Computed values

interstitial H2O (molecular or as 2 OH) in a-In-Ga-Zn-O with In:Ga:Zn = 2:1:2, at a site beside a void where it rests at charge 0 as two hydroxyls, with O bonded to Zn at 2.09 Å, In at 2.25 Å, In at 2.29 Å, and O bonded to Zn at 1.95 Å, In at 2.30 Å, Fermi level at the conduction band minimum, against water vapour by HISS (remark: a learned potential made the glass; not checked against measurements, and a related check on crystals missed; without dispersion; one site in one model) -> defect formation energy E^f[X^q] for q = 0 -1.19 eV
alpha-aluminium oxide (R-3c, no. 167), F–H complex (F_O–H_i), charge +1, spin 1/2, about C1 symmetry, nucleus: O with 4 Al at 1.84 to 1.99 Å and 1 H at 2.04 Å, 2.04 Å from the atom with the most spin by HSE (remark: this charge is never the stable one) -> local p-channel spin population (PAW-sphere projection) 0.042 electrons
amorphous In-Ga-Zn oxide (In:Ga:Zn = 5:1:6), In atom (bonded to 5 O; 2.49 Å from the defect) at an O vacancy holding two H (charge +2; as one H on metal and a hydroxyl; the missing O was bonded to 3 In; nearest metals In at 2.0 Å, In at 2.3 Å, In at 2.6 Å, In at 2.9 Å and In at 3.3 Å) by HSE06 on r²SCAN geometries (remark: such values missed their lab check, which had only other elements; a learned potential made the glass) -> indium-115 quadrupolar coupling C_Q 220 MHz
clean Cu(111) surface, O atom (bonded to C; one of 2 alike) of intact adsorbed CoCp(CO)2, surface coverage 1.14 nm⁻² by r²SCAN ΔSCF on r²SCAN+rVV10 geometries (remark: its lab check passed, but had no case like this) -> oxygen 1s electron binding energy below the Fermi level after calibration against a single experimental peak 531.69 eV
amorphous In-Ga-Zn-O (In:Ga:Zn = 1:1:4), Zn atom (neighbours O at 1.97, 2.01 and 2.02 Å; H at 1.62 Å; nearest metal Zn at 2.82 Å; 1.62 Å from the defect) at an O vacancy holding two H (charge 0; as two H on metals; the missing O was bonded to 1 In and 3 Zn; nearest metals Zn at 1.9 Å, Zn at 2.1 Å, Zn at 2.3 Å, In at 2.6 Å and Zn at 3.1 Å) by HSE06 ΔSCF on r²SCAN geometries (remark: not checked against measurements; a learned potential made the glass) -> ΔEB(Zn 2p) with respect to the pristine-film Zn average 0.39 eV
Si at a Σ = 7 (321)[-111] symmetric tilt boundary in BCC Mo, Mo substitutional site, 0.8 Å off the boundary plane, 1 solute/0.93 nm² by r²SCAN (remark: this method missed its lab check) -> solute segregation energy, referenced to a substitutional site in bulk Mo (negative values favour segregation) -0.23 eV
gas-phase electron–OCH3 collision process yielding the CH3⁺ fragment ion, a neutral O atom and 2 free electrons, parent molecule: methoxy radical by B2GP-PLYP-D3(BJ)//ωB97X-D3(BJ) (remark: not checked against measurements) -> thermochemical threshold at 0 K 13.51 eV
monoclinic indium gallium zinc oxide (InGaZnO4) (P2/m, no. 10), Si–Zn complex (Si_Ga–Zn_Ga), Ga and Zn ordered in rows, charge 0, C1 symmetry, local vibrational mode: the 4th highest of 4 by r²SCAN (remark: its lab check passed, but had no case like this) -> change in harmonic wavenumber when the defect's silicon-28 atom is replaced by silicon-30 -7.7 cm⁻¹
clean Ru(0001) surface, full inhibitor layer of iodoethane (bound by EtI → C2H4* + I* + ½ H2), 1.57 nm² supercell, coverage of 2.5 molecules/nm² by rev-vdW-DF2//r²SCAN+rVV10 (remark: r2SCAN+rVV10 missed its lab check on layers' densities and losses; the first product reacted further) -> mean ΔEr per molecule -2.74 eV, ΔEr of re-attaching the weakest-held molecule -2.71 eV
β′-molybdic oxide by r²SCAN+rVV10//rev-vdW-DF2 (remark: not checked against measurements) -> Gibbs formation energy at 200 °C under 1 bar O2, from solid Mo, harmonic phonons -1.759 eV/atom, Gibbs formation energy at 300 °C under 1 bar O2, from solid Mo, harmonic phonons -1.693 eV/atom, Gibbs formation energy at 400 °C under 1 bar O2, from solid Mo, harmonic phonons -1.628 eV/atom
an extra Na atom in hydrogenated amorphous silicon carbonitride (SiCN:H) with 39% H, charge +1, Fermi level at mid-gap, mean over cells' lowest sites by HSE06 on r²SCAN geometries (remark: not checked against measurements; the glass is a bond-switching model; the glass settled further in some cells) -> formation energy with μ_Na set to the energy of an isolated Na atom -1.43 eV
an extra Ir atom in fluorosilicate glass (SiOF) with 7% F, charge -1, mean over cells' lowest sites by r²SCAN (remark: this method missed its lab check; the glass is a bond-switching model) -> distance between Ir and the closest atom 1.97 Å
bimolecular gas-phase addition step SiH4 + OsO4 → OsO2(SiH3O)(OH) by transition-state theory with Eckart tunneling on ωB97M-V//ωB97X-D3(BJ) (remark: not checked against measurements; may be far slower at low pressure) -> log10 per-collision reaction probability (HPL, 100 °C) -13.5, log10 per-collision reaction probability (HPL, 200 °C) -11.3, log10 per-collision reaction probability (HPL, 300 °C) -9.9, log10 per-collision reaction probability (HPL, 400 °C) -8.8
amorphous Si3N4 surface with 4.3 NH2 nm⁻² and 4.3 NH nm⁻², HfCl4 adsorbed on a full inhibitor layer of pivalic acid (bound by tBuCOOH + NH2* → C5H9O2* + NH3; 3.4 per nm²), less one molecule per cell,, surface cell area 1.16 nm², p = 10 Pa by transition-state theory on optB88-vdW//r²SCAN+rVV10 (remark: not checked against measurements; one patch of a glass that a learned potential made; the slab has a lower form; with estimated vibrations) -> log10(equilibrium coverage) of the molecularly adsorbed species at 250 °C, as a fraction of sites and with reactions neglected -1.7
NbCl5 adsorbed on bare cubic TaN(100), distorted, coverage 0.65 per nm², intact by vdW-DF2 (remark: the same calculation in r2SCAN+rVV10 missed its lab check; the clean slab has a lower form in this method; distant slab atoms move, so it may depend on the cell's size; the thin slab distorts; the surface is metastable, as it has a lower form) -> binding energy to the surface (negative if bound) -4.76 eV
amorphous In-Ga-Zn-O (In:Ga:Zn = 2:1:1), Ga atom (neighbours O at 1.84, 1.86, 1.90, 2.06 and 2.23 Å; nearest metal Ga at 2.86 Å), no defects, quench #1 by r²SCAN (remark: not checked against measurements; a learned potential made the glass) -> initial-state Ga 1s binding energy relative to the average for gallium in the defect-free film 0.33 eV
bare AlN(10-10), Zr atom (bonded to 4 Cl, and to 2 N of the surface) of intact adsorbed ZrCl4, coverage 1.08 per nm² by HSE06 ΔSCF on r²SCAN+rVV10 geometries (remark: its lab check passed, but had no case like this; its calibration, in a metal, may not carry over; less sure, as electrons probably drifted into a level that the hole pulls down; less sure for a transition metal in a compound) -> Zr 3d5/2 binding energy (referenced to the vacuum level of the adsorbate-free surface, calibrated to one measured line) 187.28 eV
gas-phase ligand exchange Ir(MeCp)(chd) + AlH3 → IrH(chd) + AlH2(MeCp), chd: 1,3-cyclohexadiene by transition-state theory with Eckart tunneling on PW6B95-D3(BJ)//ωB97X-D3(BJ) (remark: not checked against measurements; in ωB97M-V at 300 °C it's limited by the products' separation, so only an upper bound) -> base-10 logarithm of the limiting high-pressure rate constant k∞ in cm³ molecule⁻¹ s⁻¹ at 100 °C -27.5, base-10 logarithm of the limiting high-pressure rate constant k∞ in cm³ molecule⁻¹ s⁻¹ at 200 °C -23.1, base-10 logarithm of the limiting high-pressure rate constant k∞ in cm³ molecule⁻¹ s⁻¹ at 300 °C -20.1, base-10 logarithm of the limiting high-pressure rate constant k∞ in cm³ molecule⁻¹ s⁻¹ at 400 °C -18.1
elemental silicon-I, Fe–H complex (Fe_i–H_i), total magnetic moment 2 μB for q = +1 and 3 μB for q = 0, metastable configuration at q = 0 by HISS (remark: one vibration describes it poorly; such barriers missed their lab check, and real ones can be far lower) -> Marcus electron-capture barrier, q = +1 0.01 eV
amorphous SiO2 with 4.1 OH per nm², reaction [C4H9O3P]H* + HfCp(NMe2)3 → [C4H9O3P]Hf(C5H5)(NMe2)2* + HNMe2 (HfCp(NMe2)3 = (cyclopentadienyl)tris(dimethylamido)hafnium) at a full inhibitor layer of butylphosphonic acid (bound by BuPO3H2 + OH* → PC4H10O3* + H2O; 3.4 per nm²), 1.45 nm² cell, gas at 10 Pa by transition-state theory on HSE06-D3(BJ)//r²SCAN+rVV10 (remark: not checked against measurements; from a constrained structure, not a true saddle; one patch of a glass that a learned potential made; the slab has a lower form; the top may be a constrained point on the way into the layer; with estimated vibrations) -> log10 of the net rate per site in s⁻¹ at 150 °C, for this reaction in the absence of competing ones -3.8, log10 of the net rate per site in s⁻¹ at 250 °C, for this reaction in the absence of competing ones -4.0, log10 of the net rate per site in s⁻¹ at 350 °C, for this reaction in the absence of competing ones -4.2
gas-phase dissociative electron attachment e⁻ + NiF(acac) → Ni(acac)⁻ + F, acac: acetylacetonato by ωB97M-V//ωB97X-D3(BJ) (remark: not checked against measurements) -> thermochemical threshold at 0 K 4.41 eV
aqueous conversion of [TiCl2(H2O)4]²⁺ (octahedral, singlet) to [TiCl2(H2O)5]²⁺ (pentagonal bipyramidal, singlet), atom balance closed with H2O(liq) by ωB97M-V/SMD//B3LYP-D4 with no outer waters (remark: not checked against measurements) -> standard Gibbs energy difference (products − reactants) at 25 °C 25.1 kJ/mol
W in place of one Co atom 0.1 Å below the Co/Si-terminated CoSi(100) surface by r²SCAN+rVV10 on rescaled rev-vdW-DF2 geometries (remark: the same calculation in rev-vdW-DF2 missed its lab check on pure metals; the slab may have a lower magnetic state; the clean slab may be magnetic) -> W-on-Co substitutional formation energy E_form with chemical potentials from the elemental solids (Co ferromagnetic) 1.99 eV
Ag substituting for Ti in amorphous TiSi, averaged over the different sites by RPBE on r²SCAN geometries (remark: not checked against measurements; a learned potential made the glass; only 2 sites gave a value; sites were chosen for an easy hop of the host's atom) -> hopping barrier to a neighbouring vacant Ti site 0.19 eV